Computed values

Within r2SCAN meta-GGA, one absorbed water molecule (undissociated or split into a hydroxyl pair) in amorphous InGaZnO₄ at a reduced mass density of 4.75 g/cm³ (charge 0, as two hydroxyls, with O bonded to Zn at 2.01 Å, In at 2.29 Å, In at 2.30 Å, and O bonded to Ga at 1.91 Å, In at 2.35 Å) (remark: a learned potential made the glass) is found to have a highest harmonic wavenumber of the defect's atoms, with the host held of 3810 cm-1 and a mean Bader charge of that O of -1.25 e.